Calculated properties

antifluorite magnesium methanide, (001)-plane biaxial strain: -2.25%
functional: r2SCAN
hole mass (harmonic mean over directions): 0.691 m_e
energy relative to the unstrained cell: 13.38 meV/atom
mean in-plane stress, positive in tension: -7.511 GPa

C$_{18}$H$_{10}$Cl$_{2}$O$_{2}$S$_{2}$ (P$\bar{1}$), under an applied pressure of 1 GPa
functional: vdW-DF-cx
remark: doubtful
hole mass (harmonic mean over directions): 5.672 m_e

NBT (NaBiTi$_{2}$O$_{6}$) (R3), (0001)-plane biaxial strain: +1.2%
functional: r2SCAN
remark: doubtful
hole mass (harmonic mean over directions): 2.490 m_e

FrCrS2 (R-3m)
functional: HSE06
hole mass (harmonic mean over directions): 0.629 m_e
shear modulus (Hill average): 36.39 GPa
Young's modulus (Hill average): 89.66 GPa
elastic constant C11: 113.5 GPa
elastic constant C12: 27.20 GPa
elastic constant C13: 26.85 GPa

In3Al2P3As2 (R3m), -3.6% biaxial strain in the (0001) plane, other dimensions held
functional: PBEsol
hole mass (harmonic mean over directions): 0.197 m_e
energy relative to the unstrained cell: 35.59 meV/atom
mean in-plane stress, positive in tension: -6.970 GPa

C$_{10}$H$_{20}$MgO$_{12}$ (P$\bar{1}$), under an applied pressure of 1.5 GPa
functional: r2SCAN
hole mass (harmonic mean over directions): 3.880 m_e

wurtzite gallium(III) arsenide (P6$_{3}$mc)
functional: PBEsol+D3(BJ)
hole mass (harmonic mean over directions): 0.106 m_e
experiment: GaAs (F-43m): hole mass 0.5 m_e (averaged)

magnesium lanthanum tantalum oxide Mg$_{2}$LaTaO$_{6}$ (R$\bar{3}$)
functional: r2SCAN+rVV10
remark: doubtful
hole mass (harmonic mean over directions): 2.688 m_e

strontium calcium sulfide Sr$_{3}$CaS$_{4}$ (P4/mmm)
functional: PBEsol
hole mass (harmonic mean over directions): 0.503 m_e
shear modulus (Hill average): 35.68 GPa
Young's modulus (Hill average): 88.00 GPa
elastic constant C11: 99.67 GPa
elastic constant C12: 45.43 GPa

indium gallium aluminum phosphide In$_{3}$Ga$_{2}$AlP$_{6}$ (Pm)
functional: r2SCAN
hole mass (harmonic mean over directions): 0.255 m_e

hafnium zirconium tin oxide Hf$_{2}$ZrSnO$_{8}$ (I$\bar{4}$2m)
functional: r2SCAN
hole mass (harmonic mean over directions): 1.568 m_e

C6H14O5 (C2), at 6 GPa
functional: r2SCAN+rVV10
hole mass (harmonic mean over directions): 1.790 m_e

barium palladium oxide BaPd$_{2}$O$_{4}$ (P2$_{1}$/m)
functional: r2SCAN
hole mass (harmonic mean over directions): 1.013 m_e

monoclinic AgCNS, +1.5% uniaxial deformation along [100]
functional: r2SCAN
hole mass (harmonic mean over directions): 1.338 m_e
energy relative to the unstrained cell: 0.046 meV/atom
uniaxial stress, positive in tension: 0.107 GPa

Sb$_{3}$TeS$_{2}$ (P$\bar{3}$m1)
functional: r2SCAN+D3(BJ)
hole mass (harmonic mean over directions): 0.232 m_e

rubidium dibromoiodate (RbIBr$_{2}$) (R$\bar{3}$m)
functional: HSE06
remark: doubtful
hole mass (harmonic mean over directions): 2.111 m_e

C5H6N2O5 (P-1), +2.4% biaxial strain in the (001) plane
functional: rVV10
hole mass (harmonic mean over directions): 2.163 m_e
energy relative to the unstrained cell: 0.942 meV/atom
mean in-plane stress, positive in tension: 0.682 GPa

Be2SnGePAs3 (P1), at 1 GPa
functional: GLLB-SC
hole mass (harmonic mean over directions): 0.207 m_e

PbMgZnSe3 (P3m1)
functional: PBEsol
hole mass (harmonic mean over directions): 0.647 m_e

cesium rhenium oxide Cs$_{3}$ReO$_{4}$ (I$\bar{4}$2m)
functional: r2SCAN
hole mass (harmonic mean over directions): 3.178 m_e

TiSSe$_{4}$O$_{12}$ (P$\bar{1}$)
functional: r2SCAN
hole mass (harmonic mean over directions): 1.254 m_e

Cs2NaLi2Br5 (P1), +3% uniaxial strain along [100]
functional: PBEsol
hole mass (harmonic mean over directions): 1.722 m_e
energy relative to the unstrained cell: 0.402 meV/atom
uniaxial stress, positive in tension: 0.200 GPa

SnPbMg2Se2Te2 (P3m1), -3% biaxial strain in the (0001) plane, other dimensions held
functional: TASK
hole mass (harmonic mean over directions): 0.591 m_e
median energy of the optical transitions: 5.013 eV

SnS2, sheet, -2.4% biaxial strain in its plane
functional: r2SCAN
hole mass (harmonic mean over directions): 0.444 m_e
energy relative to the unstrained cell: 15.09 meV/atom
mean in-plane stress, positive in tension: -2.677 N/m

Cu$_{3}$PSSe$_{3}$ (Cm)
functional: TASK
hole mass (harmonic mean over directions): 0.346 m_e

Na$_{5}$PO$_{4}$Te (P4/nmm)
functional: PBEsol
remark: doubtful
hole mass (harmonic mean over directions): 1.624 m_e

β-lead monoxide (Pbcm), under an applied pressure of 0.5 GPa
functional: rev-vdW-DF2
hole mass (harmonic mean over directions): 2.046 m_e

barium lithium orthosilicate (Li$_{2}$BaSiO$_{4}$) (I$\bar{4}$2m), (100)-plane biaxial strain: -1%
functional: PBEsol
remark: doubtful
hole mass (harmonic mean over directions): 1.160 m_e

Zr3TiO8 (P-43m)
functional: HSE06
remark: doubtful
hole mass (harmonic mean over directions): 2.300 m_e

α-N (Pa-3), -3.6% uniaxial strain along [110], other dimensions held
functional: TASK
remark: doubtful
hole mass (harmonic mean over directions): 8.232 m_e

chalcopyrite magnesium germanium diarsenide, under an applied pressure of 0.5 GPa
functional: r2SCAN
hole mass (harmonic mean over directions): 0.199 m_e

lutetium silver sulfide LuAgS$_{2}$ (I4$_{1}$md), under an applied pressure of 3 GPa
functional: r2SCAN
hole mass (harmonic mean over directions): 0.503 m_e